When Sr-substituted polar orthorhombic HfO2 with Sr on 3.12% of cation sites, having compensating vacancies on 1.56% and uncompensated vacancies on 3.12% of its O sites (stress-free, one quasi-random Hf31SrO61 cell, single domain, axis 1 the long one and 3 along the polarization as counted from fluorite) is calculated with HSE06 (remark: not checked against measurements), the elastic modulus C11 is 346 GPa, the elastic modulus C22 is 383 GPa, the elastic modulus C33 is 379 GPa, the elastic modulus C23 is 125 GPa, the elastic modulus C13 is 102 GPa and the elastic modulus C12 is 134 GPa. We ran r²SCAN on polar orthorhombic (Pca21) HfO2 with C on 1.56% of the anion sites and compensating vacancies on 1.56% of the O sites (stress-free, Hf32CO62 cell, single domain, axis 1 the long one and 3 along the polarization as counted from fluorite) (remark: not checked against measurements) and found that its elastic modulus C11 is 370 GPa, its elastic modulus C22 is 424 GPa, its elastic modulus C33 is 423 GPa, its elastic modulus C23 is 138 GPa, its elastic modulus C13 is 112 GPa and its elastic modulus C12 is 144 GPa. We ran r²SCAN on polar orthorhombic (Pca21) ZrO2 with Y on 6.25% of the cation sites and V on 6.25% of the cation sites (stress-free, one quasi-random Zr28Y2V2O64 cell, single domain, axis 1 the long one and 3 along the polarization as counted from fluorite) (remark: not checked against measurements; the polar phase is strongly distorted) and found that its elastic modulus C11 is 261 GPa, its elastic modulus C22 is 337 GPa, its elastic modulus C33 is 376 GPa, its elastic modulus C23 is 125 GPa, its elastic modulus C13 is 90 GPa and its elastic modulus C12 is 106 GPa. When polar orthorhombic HfO2 (space group Pca2_1) with 12.5% of the cations replaced by La and 6.25% by Mo (stress-free, one quasi-random Hf26La4Mo2O64 cell, single domain, axis 1 the long one and 3 along the polarization as counted from fluorite) is calculated with LDA (remark: not checked against measurements), the elastic modulus C11 is 318 GPa, the elastic modulus C22 is 349 GPa, the elastic modulus C33 is 350 GPa, the elastic modulus C23 is 137 GPa, the elastic modulus C13 is 116 GPa and the elastic modulus C12 is 137 GPa. We ran HSE06 on Zn and Ge co-doped wurtzite GaN (25% and 25% of cation sites, respectively) (stress-free, one quasi-random Ga24Zn12Ge12N48 cell, single domain) (remark: not checked against measurements) and found that its elastic modulus C11 is 335 GPa, its elastic modulus C12 is 125 GPa, its elastic modulus C13 is 94 GPa, its elastic modulus C33 is 373 GPa and its elastic modulus C44 is 91 GPa. We ran PBEsol on polar orthorhombic (Pca21) Hf0.5Zr0.5O2 with Pr on 12.5% of the cation sites and compensating vacancies on 3.12% of the O sites (stress-free, one quasi-random Hf14Zr14Pr4O62 cell, single domain, axis 1 the long one and 3 along the polarization as counted from fluorite) (remark: not checked against measurements) and found that its elastic modulus C11 is 300 GPa, its elastic modulus C22 is 347 GPa, its elastic modulus C33 is 349 GPa, its elastic modulus C23 is 127 GPa, its elastic modulus C13 is 110 GPa and its elastic modulus C12 is 135 GPa. We ran r2SCAN+rVV10 on Hf0.25Zr0.75O2:Ti (Pca2₁, Ti on 6.25% of cation sites) (stress-free, one quasi-random Zr23Hf7Ti2O64 cell, single domain, axis 1 the long one and 3 along the polarization as counted from fluorite) (remark: not checked against measurements) and found that its elastic modulus C11 is 334 GPa, its elastic modulus C22 is 381 GPa, its elastic modulus C33 is 372 GPa, its elastic modulus C23 is 116 GPa, its elastic modulus C13 is 87 GPa and its elastic modulus C12 is 122 GPa. We ran LDA on HfO2 (polar orthorhombic Pca2₁) doped with Ba on 6.25% of the cation sublattice and charge-balanced by vacancies on 3.12% of O sites ((111) film at +2% biaxial strain, one quasi-random Hf30Ba2O62 cell, single domain, axis 1 the long one and 3 along the polarization as counted from fluorite) (remark: not checked against measurements) and found that its elastic modulus C11 is 319 GPa, its elastic modulus C22 is 353 GPa, its elastic modulus C33 is 364 GPa, its elastic modulus C23 is 111 GPa, its elastic modulus C13 is 102 GPa and its elastic modulus C12 is 116 GPa. We ran r2SCAN+rVV10 on Sr and Sn co-doped wurtzite AlN (25% and 25% of cation sites, respectively) (stress-free, one quasi-random Al24Sr12Sn12N48 cell, single domain) (remark: not checked against measurements; the gap is narrow, which makes responses unsure) and found that its elastic modulus C11 is 194 GPa, its elastic modulus C12 is 100 GPa, its elastic modulus C13 is 83 GPa, its elastic modulus C33 is 207 GPa and its elastic modulus C44 is 57 GPa. We ran r²SCAN on polar orthorhombic Hf0.5Zr0.5O2 (space group Pca2_1) with 9.38% of the cations replaced by Sc and 9.38% by P (stress-free, one quasi-random Hf13Zr13Sc3P3O64 cell, single domain, axis 1 the long one and 3 along the polarization as counted from fluorite) (remark: not checked against measurements) and found that its elastic modulus C11 is 270 GPa, its elastic modulus C22 is 318 GPa, its elastic modulus C33 is 328 GPa, its elastic modulus C23 is 142 GPa, its elastic modulus C13 is 93 GPa and its elastic modulus C12 is 117 GPa. When polar orthorhombic (Pca21) Hf0.75Zr0.25O2 with Mg on 3.12% of the cation sites and compensating vacancies on 1.56% of the O sites (stress-free, one quasi-random Hf23Zr8MgO63 cell, single domain, axis 1 the long one and 3 along the polarization as counted from fluorite) is calculated with LDA (remark: not checked against measurements), the elastic modulus C11 is 403 GPa, the elastic modulus C22 is 399 GPa, the elastic modulus C33 is 393 GPa, the elastic modulus C23 is 136 GPa, the elastic modulus C13 is 131 GPa and the elastic modulus C12 is 163 GPa. We ran r²SCAN on polar orthorhombic HfO2 (space group Pca2_1) with 6.25% of the cations replaced by Sr and 6.25% by Mo (stress-free, one quasi-random Hf28Sr2Mo2O64 cell, single domain, axis 1 the long one and 3 along the polarization as counted from fluorite) (remark: not checked against measurements) and found that its elastic modulus C11 is 266 GPa, its elastic modulus C22 is 360 GPa, its elastic modulus C33 is 363 GPa, its elastic modulus C23 is 115 GPa, its elastic modulus C13 is 76 GPa and its elastic modulus C12 is 97 GPa. When polar orthorhombic (Pca21) ZrO2 with La on 6.25% of the cation sites, Sc on 6.25% of the cation sites and compensating vacancies on 3.12% of the O sites (stress-free, one quasi-random Zr28La2Sc2O62 cell, single domain, axis 1 the long one and 3 along the polarization as counted from fluorite) is calculated with PBEsol (remark: not checked against measurements; a more distorted form of the stress-free polar phase is lower), the elastic modulus C11 is 322 GPa, the elastic modulus C22 is 339 GPa, the elastic modulus C33 is 346 GPa, the elastic modulus C23 is 123 GPa, the elastic modulus C13 is 112 GPa and the elastic modulus C12 is 134 GPa. We ran PBEsol on Hf0.5Zr0.5O2 (polar orthorhombic Pca2₁) doped with Ho on 12.5% of the cation sublattice and charge-balanced by vacancies on 3.12% of O sites (stress-free, one quasi-random Hf14Zr14Ho4O62 cell, single domain, axis 1 the long one and 3 along the polarization as counted from fluorite) (remark: not checked against measurements) and found that its elastic modulus C11 is 322 GPa, its elastic modulus C22 is 368 GPa, its elastic modulus C33 is 371 GPa, its elastic modulus C23 is 130 GPa, its elastic modulus C13 is 115 GPa and its elastic modulus C12 is 141 GPa. We ran PBEsol on wurtzite Zn0.67Mg0.33O doped with In (4.17% of cation sites), charge-compensated by cation vacancies (2.08% of cation sites) (stress-free, one quasi-random Zn29Mg16In2O48 cell, single domain) (remark: not checked against measurements) and found that its elastic modulus C11 is 186 GPa, its elastic modulus C12 is 110 GPa, its elastic modulus C13 is 94 GPa, its elastic modulus C33 is 151 GPa and its elastic modulus C44 is 40 GPa. When ZrO2 (orthorhombic, Pca21, polar) with 1.56% of the anions replaced by S (stress-free, Zr32O63S cell, single domain, axis 1 the long one and 3 along the polarization as counted from fluorite) is calculated with LDA (remark: not checked against measurements), the elastic modulus C11 is 395 GPa, the elastic modulus C22 is 378 GPa, the elastic modulus C33 is 354 GPa, the elastic modulus C23 is 131 GPa, the elastic modulus C13 is 124 GPa and the elastic modulus C12 is 168 GPa. When Hf0.75Zr0.25O2 (polar orthorhombic Pca2₁) doped with Al on 6.25% of the cation sublattice and charge-balanced by vacancies on 1.56% of O sites (stress-free, one quasi-random Hf23Zr7Al2O63 cell, single domain, axis 1 the long one and 3 along the polarization as counted from fluorite) is calculated with r²SCAN (remark: not checked against measurements), the elastic modulus C11 is 315 GPa, the elastic modulus C22 is 392 GPa, the elastic modulus C33 is 401 GPa, the elastic modulus C23 is 132 GPa, the elastic modulus C13 is 93 GPa and the elastic modulus C12 is 123 GPa. When polar orthorhombic Hf0.5Zr0.5O2 (space group Pca2_1) with 12.5% of the cations replaced by Al and 6.25% by Mo (stress-free, one quasi-random Hf13Zr13Al4Mo2O64 cell, single domain, axis 1 the long one and 3 along the polarization as counted from fluorite) is calculated with PBEsol (remark: not checked against measurements), the elastic modulus C11 is 242 GPa, the elastic modulus C22 is 328 GPa, the elastic modulus C33 is 345 GPa, the elastic modulus C23 is 108 GPa, the elastic modulus C13 is 67 GPa and the elastic modulus C12 is 93 GPa. When polar orthorhombic HfO2 (space group Pca2_1) with 6.25% of the cations replaced by Y and 3.12% by W (stress-free, one quasi-random Hf29Y2WO64 cell, single domain, axis 1 the long one and 3 along the polarization as counted from fluorite) is calculated with r2SCAN+rVV10 (remark: not checked against measurements), the elastic modulus C11 is 386 GPa, the elastic modulus C22 is 402 GPa, the elastic modulus C33 is 392 GPa, the elastic modulus C23 is 130 GPa, the elastic modulus C13 is 114 GPa and the elastic modulus C12 is 149 GPa. We ran LDA on Ca and Ti co-doped wurtzite GaN (8.33% and 8.33% of cation sites, respectively) ((0001) film at 0% biaxial strain, one quasi-random Ga40Ca4Ti4N48 cell, single domain) (remark: not checked against measurements) and found that its elastic modulus C11 is 306 GPa, its elastic modulus C12 is 138 GPa, its elastic modulus C13 is 112 GPa, its elastic modulus C33 is 309 GPa and its elastic modulus C44 is 79 GPa. We ran PBEsol on Sc/H co-substituted polar orthorhombic Hf0.5Zr0.5O2, Sc at 3.12% of the cation sublattice and H at 1.56% of the anion sublattice (stress-free, one quasi-random Zr16Hf15ScO63H cell, single domain, axis 1 the long one and 3 along the polarization as counted from fluorite) (remark: not checked against measurements) and found that its elastic modulus C11 is 376 GPa, its elastic modulus C22 is 382 GPa, its elastic modulus C33 is 375 GPa, its elastic modulus C23 is 128 GPa, its elastic modulus C13 is 115 GPa and its elastic modulus C12 is 148 GPa. When polar orthorhombic (Pca21) HfO2 with Ba on 3.12% of the cation sites and Ta on 6.25% of the cation sites (stress-free, one quasi-random Hf29Ta2BaO64 cell, single domain, axis 1 the long one and 3 along the polarization as counted from fluorite) is calculated with HSE06 (remark: not checked against measurements), the elastic modulus C11 is 338 GPa, the elastic modulus C22 is 398 GPa, the elastic modulus C33 is 383 GPa, the elastic modulus C23 is 130 GPa, the elastic modulus C13 is 95 GPa and the elastic modulus C12 is 133 GPa.